Simulation summary

We ran HSE on a complex of scandium substituting for magnesium and titanium substituting for magnesium in MgO (charge +1, spin 1, about C2v symmetry, nucleus: Sc with 6 O at 2.10 to 2.13 Å, part of the defect, 2.88 Å from the atom with the most spin) (remark: transition-metal guests' couplings missed their lab check) and found that its scandium-45 isotropic hyperfine constant is -9.95 MHz and its (A∥ − a_iso)/2 for the ⁴⁵Sc nucleus is -2.81 MHz. We ran HSE on a complex of scandium substituting for hafnium and tantalum substituting for hafnium in HfO2 (Pca21) (charge +1, spin 1/2, about C1 symmetry, nucleus: Sc with 7 O at 2.10 to 2.30 Å, part of the defect, 2.15 Å from the atom with the most spin) (remark: transition-metal guests' couplings missed their lab check; the electron may be partly the host's own) and found that its scandium-45 isotropic hyperfine constant is -15.1 MHz and its (A∥ − a_iso)/2 for the ⁴⁵Sc nucleus is -0.34 MHz. We ran HSE on a complex of aluminum substituting for hafnium and scandium substituting for hafnium in ordered Hf0.5Zr0.5O2 (Pc) (polar orthorhombic phase, Hf and Zr in alternate (001) planes, charge -1, spin 1/2, about C1 symmetry, nucleus: Sc with 7 O at 2.04 to 2.58 Å, part of the defect, 2.58 Å from the atom with the most spin) (remark: transition-metal guests' couplings missed their lab check; this charge is never the stable one) and found that its scandium-45 isotropic hyperfine constant is -4.74 MHz and its (A∥ − a_iso)/2 for the ⁴⁵Sc nucleus is 1.17 MHz.